DFT results

Within r2SCAN, monoclinic Pt2ZrS4Te2 (C2/m, No. 12) is found to have a computed minimum direct energy gap of 0.340 eV.

Within SCAN+rVV10, monoclinic silver gold strontium oxide AgAuSrO2 (C2/c, No. 15) is found to have a computed minimum direct energy gap of 1.847 eV.

triclinic C6H10Cl4N4Pd (P-1, No. 2) (at 1.5 GPa) was studied in DD-RSH-CAM, where its computed minimum direct energy gap equals 5.954 eV.

Within SCAN+rVV10, tetragonal Al3CuP2Te2 (P-4m2, No. 115) is found to have a computed minimum direct energy gap of 0.794 eV.